Relaxed structures from a DFT study of atomic N adsorbed on zinc-blende ZnS(110), with one H2S for each top Zn, a third of them split into SH and H

They can include metastable forms and reference structures, such as a clean host or a free molecule. Learned potentials proposed many of the starting structures, and made any amorphous part.

A slab (H12NS36Zn30, net moment 1 μB), relaxed in r2SCAN+rVV10 with the first 24 atoms held:
79
Lattice="11.3905 0 0 0 10.7391 0 0 0 27" pbc="T T F"
S 1.895 3.932 5.009
S 5.694 3.935 5.002
S 9.492 3.94 5
S 1.895 9.301 5.009
S 5.688 9.309 5
S 9.487 9.304 5.002
Zn 0.001 4.998 5.58
Zn 3.793 4.993 5.576
Zn 7.592 4.996 5.572
Zn 3.789 10.368 5.58
Zn 7.589 10.366 5.572
Zn 11.387 10.363 5.576
Zn 5.689 2.686 6.943
Zn 9.492 2.686 6.937
Zn 5.689 8.055 6.937
Zn 9.491 8.056 6.943
Zn 1.89 2.691 6.958
Zn 1.901 8.06 6.958
S 3.791 1.343 7.074
S 7.591 1.341 7.067
S 11.386 1.336 7.069
S -0.001 6.712 7.073
S 3.794 6.706 7.069
S 7.59 6.71 7.067
S 1.894 3.999 8.93
S 5.708 4.016 8.9
S 9.484 3.994 8.917
S 1.877 9.381 8.904
S 5.692 9.369 8.925
S 9.495 9.36 8.923
Zn 11.362 0.01 9.002
Zn 3.789 5.347 8.978
Zn 11.379 5.344 8.977
Zn 7.613 5.373 8.978
Zn 3.793 10.709 8.961
Zn 7.602 10.714 8.972
Zn 5.71 2.607 10.726
Zn 1.875 7.935 10.708
S 3.773 1.368 10.809
S 7.592 6.75 10.842
S 7.614 1.32 10.864
S 11.382 1.337 10.888
Zn 9.498 2.722 10.874
Zn 1.858 2.755 10.911
S 11.373 6.633 10.896
S 3.815 6.703 10.853
Zn 5.687 8.114 10.894
Zn 9.538 8.09 10.882
S 5.62 4.154 12.549
S 1.887 9.447 12.518
Zn 7.697 5.343 12.644
Zn 3.889 10.707 12.596
Zn 11.389 5.13 12.723
Zn 7.702 10.589 12.664
S 9.433 3.922 12.842
Zn 3.516 5.459 12.807
S 9.544 9.26 12.849
S 5.734 9.395 12.845
Zn 11.234 0.085 12.861
S 1.893 3.882 12.893
H 5.604 3.369 13.639
H 2.093 8.637 13.582
H 6.987 7.802 14.023
H 8.605 2.3 14.104
H 4.292 7.758 14.106
H 10.835 7.654 14.17
N 3.523 0.863 14.37
H 2.641 1.38 14.523
H 6.729 1.844 14.568
S 7.929 1.248 14.699
S 3.667 6.722 14.706
S 7.407 6.676 14.671
H 1.23 6.879 14.718
S 0.171 1.239 14.774
S 11.303 6.515 14.752
H 6.105 6.324 14.904
H 5.057 10.249 15.27
H 11.377 0.153 15.549
S 4.086 0.31 15.79

A slab (H12NS36Zn30, net moment 1 μB), relaxed in r2SCAN+rVV10 with the first 24 atoms held:
79
Lattice="11.3905 0 0 0 10.7391 0 0 0 27" pbc="T T F"
S 1.895 3.932 5.009
S 5.694 3.935 5.002
S 9.492 3.94 5
S 1.895 9.301 5.009
S 5.688 9.309 5
S 9.487 9.304 5.002
Zn 0.001 4.998 5.58
Zn 3.793 4.993 5.576
Zn 7.592 4.996 5.572
Zn 3.789 10.368 5.58
Zn 7.589 10.366 5.572
Zn 11.387 10.363 5.576
Zn 5.689 2.686 6.943
Zn 9.492 2.686 6.937
Zn 5.689 8.055 6.937
Zn 9.491 8.056 6.943
Zn 1.89 2.691 6.958
Zn 1.901 8.06 6.958
S 3.791 1.343 7.074
S 7.591 1.341 7.067
S 11.386 1.336 7.069
S -0.001 6.712 7.073
S 3.794 6.706 7.069
S 7.59 6.71 7.067
S 1.894 4.004 8.928
S 5.705 4.019 8.898
S 9.49 4.007 8.914
S 1.881 9.378 8.912
S 5.688 9.358 8.92
S 9.492 9.352 8.933
Zn 3.791 5.352 8.982
Zn 7.609 5.376 8.981
Zn 11.386 5.359 8.985
Zn 3.799 10.711 8.974
Zn 7.594 10.703 8.959
Zn 11.361 10.735 8.984
Zn 5.693 2.606 10.722
Zn 1.901 7.951 10.732
S 3.781 1.333 10.839
S 7.606 1.319 10.826
S 11.381 1.362 10.851
Zn 1.901 2.744 10.897
Zn 9.47 2.73 10.858
S 3.814 6.683 10.875
S 7.588 6.737 10.857
S 11.374 6.669 10.9
Zn 5.681 8.113 10.897
Zn 9.511 8.092 10.905
S 1.964 9.489 12.549
S 5.611 4.096 12.583
Zn 11.378 5.144 12.687
Zn 7.652 5.323 12.664
Zn 7.637 10.607 12.663
Zn 11.296 10.709 12.673
Zn 3.997 0.11 12.799
S 9.425 3.927 12.842
Zn 3.531 5.407 12.827
S 5.737 9.355 12.84
S 1.855 3.872 12.877
S 9.531 9.297 12.879
H 5.576 3.239 13.628
H 2.037 8.659 13.612
H 8.452 2.149 13.733
H 6.898 7.8 14.018
N 7.917 1.324 14.064
H 4.231 7.743 14.14
H 10.853 7.654 14.166
S 0.247 1.248 14.702
H 1.673 1.296 14.704
S 3.748 1.392 14.672
S 11.307 6.507 14.743
S 3.628 6.684 14.722
S 7.356 6.678 14.668
H 1.247 6.843 14.704
H 6.063 6.303 14.916
H 0.215 0.155 15.489
H 4.079 0.389 15.507
S 7.72 1.332 15.667
H 8.394 2.462 16.002
